Calculations on Ga substituting for Cd in a sheet of CdI2 (1 in 12) with BLYP+D3(BJ) yield an ionization energy of 5.1 eV.